According to PBEsol, Pb replacing Cd in chalcopyrite cadmium germanium arsenide (1 out of 8) has a calculated E_LUMO − E_HOMO of 0.000 eV. According to MACE-MPA-0 (machine-learned potential), Ag₃Cu₂ in I4/mmm, No. 139 has a frequency of the lowest Γ-point optical mode (negative values denote imaginary frequencies) of 73.27 1/cm. According to r2SCAN, TaTiW₄Re₈ in Amm2, No. 38 has a mean atomic volume of 15.4 Å^3/atom. According to HSE06, a neutral P vacancy in CaPt3P in I4mm (25-atom cell, from the pure elements) (remark: doubtful: it includes the strain energy of another functional's geometry) has an E_form of 2.45 eV.